r2SCAN run on SrB₂Se₄ (Cc, monoclinic) (remark: signs depend on the cell's orientation) finished: piezoelectric stress coefficient e11 = -0.16 C/m², piezoelectric stress coefficient e12 = -0.24 C/m², piezoelectric stress coefficient e13 = -0.41 C/m², piezoelectric stress coefficient e15 = 0.32 C/m², piezoelectric stress coefficient e24 = -0.02 C/m², piezoelectric stress coefficient e26 = -0.41 C/m²
r²SCAN+SOC run on ordered Hf₀.₇₅Ti₀.₂₅O₂ (I4̄2m, tetragonal), hole transport finished: Seebeck coefficient at 900 K and a carrier concentration of 1e+18 cm⁻³ = 851 uV/K, Seebeck coefficient at 900 K and a carrier concentration of 1e+19 cm⁻³ = 653 uV/K, Seebeck coefficient at 900 K and a carrier concentration of 1e+20 cm⁻³ = 455 uV/K, Seebeck coefficient at 900 K and a carrier concentration of 1e+21 cm⁻³ = 261 uV/K
r2SCAN run on Ca4Sn3GeN8 (R-3m), at 300 K finished: Λ_median of heat-carrying phonons = 11 nm, median group speed of heat-conducting phonon modes = 3.8 km/s, κ-weighted median phonon relaxation time = 2.9 ps
r²SCAN+rVV10 run on PtP₂O₆F₂ (P3̄, trigonal) (remark: without LO-TO splitting) finished: highest optical phonon frequency at Γ = 1127 1/cm
r2SCAN run on Cs₃NaCr₂O₈ (P3̄m1, trigonal) finished: lattice vibrational free energy at 50 K = 59 meV/atom, lattice vibrational free energy at 100 K = 54 meV/atom, lattice vibrational free energy at 200 K = 35 meV/atom, lattice vibrational free energy at 298 K = 7 meV/atom, lattice vibrational free energy at 600 K = -114 meV/atom, lattice vibrational free energy at 1000 K = -330 meV/atom
r2SCAN run on half-Heusler ZrPtSn finished: specific heat at constant volume at 298 K = 0.176 J/(g K)
r2SCAN run on Ti₃Rh₂In₃ (P6̄2m, hexagonal) finished: ρ (I ∥ a) at 300 K = 96 uOhm cm, c-axis resistivity at 300 K = 29 uOhm cm
r2SCAN run on Mg3WO6 (R-3) finished: shortest W–O distance = 1.91 Å, shortest Mg–O distance = 2.01 Å
HSE06 run on Bi₂ZnS₄ (C2/m, monoclinic) finished: ion-clamped dielectric constant = 9.38, n = 3.06, birefringence magnitude = 0.495, reflectance in the transparent region below the gap = 0.258, electronic polarizability αe = 29.3 Å³ per formula unit
r2SCAN run on Na3LiP2O7 (C2221) finished: lattice vibrational free energy at 50 K = 82 meV/atom, lattice vibrational free energy at 100 K = 80 meV/atom, lattice vibrational free energy at 200 K = 71 meV/atom, lattice vibrational free energy at 298 K = 54 meV/atom, lattice vibrational free energy at 600 K = -29 meV/atom, lattice vibrational free energy at 1000 K = -192 meV/atom
r²SCAN+SOC run on PtGe₂Te₂Se₂ (C2/m, monoclinic) (remark: The undoped crystal's own electrons and holes change the coefficient by 10 μV/K or more up to 10¹⁸ per cm³ at 300 K, up to 10¹⁹ at 600 K and up to 10²⁰ at 900 K, and the second set's often at heavier doping and lower temperature too. Those values, of which some even have their sign reversed, hang on the gap, and on giving electrons and holes the same relaxation time. r2SCAN usually makes a gap too narrow. HSE06 gives these bands a gap of 0.40 eV) finished: intrinsic conductivity normalised by the scattering time τ along the axis of highest σ at 300 K = 0.20 ×10¹⁸ per Ω m s, intrinsic conductivity normalised by the scattering time τ along the axis of highest σ at 600 K = 1.7 ×10¹⁸ per Ω m s, intrinsic conductivity normalised by the scattering time τ along the axis of highest σ at 900 K = 5.1 ×10¹⁸ per Ω m s, intrinsic conductivity per relaxation time σ/τ at 300 K along the second most conductive axis = 0.10 ×10¹⁸ per Ω m s, intrinsic conductivity per relaxation time σ/τ at 600 K along the second most conductive axis = 1.0 ×10¹⁸ per Ω m s, intrinsic conductivity per relaxation time σ/τ at 900 K along the second most conductive axis = 3.6 ×10¹⁸ per Ω m s
HSE06+SOC run on CaRh₂Ge₂ (I4/mmm, tetragonal) finished: 300 K conductivity-to-relaxation-time ratio (undoped) = 480 ×10¹⁸ per Ω m s, 600 K conductivity-to-relaxation-time ratio (undoped) = 480 ×10¹⁸ per Ω m s, 900 K conductivity-to-relaxation-time ratio (undoped) = 480 ×10¹⁸ per Ω m s
r2SCAN run on cadmium thiogallate (CdGa₂S₄), evaluated at temperature T = 600 K finished: percentage ratio of third-order to harmonic forces under classical thermal sampling = 26, four-phonon percentage of the total scattering rate of heat-carrying phonons = 20, tunnelling contribution as a percentage of thermal conductivity = 3
r²SCAN+SOC run on WO₃ (Pm3̄m, cubic), mobile electrons (remark: The undoped crystal's own electrons and holes change the coefficient by 10 μV/K or more up to 10¹⁹ per cm³ at 900 K, and the second set's often at heavier doping and lower temperature too. Those values hang on the gap, and on giving electrons and holes the same relaxation time. r2SCAN usually makes a gap too narrow. HSE06 gives these bands a gap of 1.51 eV) finished: Seebeck coefficient at 300 K and a carrier concentration of 1e+18 cm⁻³ = -414 uV/K, Seebeck coefficient at 300 K and a carrier concentration of 1e+19 cm⁻³ = -227 uV/K, Seebeck coefficient at 300 K and a carrier concentration of 1e+20 cm⁻³ = -112 uV/K, Seebeck coefficient at 300 K and a carrier concentration of 1e+21 cm⁻³ = -43 uV/K
r2SCAN run on Hf2ZrN4 (Cmcm), at 600 K finished: lattice contribution to the thermal conductivity parallel to a = 8.9 W/(m K), b-axis lattice thermal conductivity = 4.6 W/(m K), κ_lat (c axis) = 4.0 W/(m K)
r²SCAN+U run on BaNdFe2O5 (Pmma) finished: E_form = -2.57 eV atom⁻¹